Simulation summary

p(2×2) asymmetric-dimer model of clean Si(100), one impact of a neutral 25 eV Xe atom, normal impact on a slab at 0 K, aimed 0.1 Å away from the topmost Si, with a top Si atom 0.10 Å off the incident axis and another Si, 1.4 Å deep, 1.82 Å off it / RPBE molecular dynamics (remark: not checked against measurements; one trajectory, not a mean) / greatest depth of the Xe (below the host's highest atom, negative above it): 2.22 Å / greatest recoil energy of any of the slab's atoms: 9.28 eV
monoclinic zirconium dioxide, Cl substituting for O adjacent to C substituting for O, charge -2, spin 1/2, on the O site with 4 Zr at a mean 2.21 Å and the O site with 3 Zr at a mean 2.09 Å, about C1 symmetry, nucleus: Zr with 7 O at 2.06 to 2.28 Å, 3.11 Å from the atom with the most spin / PBEsol on HSE06 geometries (remark: hardly checked against measurements for such a metal; the orbital term is left out, and may be large; the isotropic part lacks core polarization) / axial ⁹¹Zr hyperfine coupling b (A∥ = a + 2b): -6.95 MHz
clean MgO(100), surface O atom (bonded to 5 Mg, and to B of the adsorbate; 0.3 Å above the adsorbate-free surface's top heavy atom) beside reacted B2H6 (rearranged), at a coverage of 0.71/nm² / PBEsol ΔSCF on r2SCAN+rVV10 geometries (remark: its lab check passed, but had no case like this; other products may be lower) / core-level O 1s binding energy (from the vacuum level of the adsorbate-free surface, calibrated to one measured line): 535.75 eV / core-level O 1s binding-energy shift (relative to the substrate's own line): 1.71 eV
product complex of the gas-phase protolysis Rh(EtCp)(CO)2 + N2H4 → Rh(NH2NH)(CO)2 + EtCpH, singlet; EtCpH: 1-ethylcyclopentadiene / PBE0-D3(BJ)//ωB97X-D3(BJ) (remark: not checked against measurements) / enthalpy at 298 K relative to the separated reactants: 52.9 kJ/mol